monoclinic ScRh<sub>4</sub> (space group C2/m), Sc-site Lu (Lu<sub>Sc</sub>), 1 in 6 by r2SCAN meta-GGA -> energy of substitution 0.33 eV
orthorhombic Sr<sub>2</sub>Au<sub>4</sub>Ge<sub>3</sub>Sb (space group C222), Sr-site La (La<sub>Sr</sub>), 1 in 6 by WC (remark: doubtful: it includes the strain energy of another functional's geometry) -> energy of substitution -0.31 eV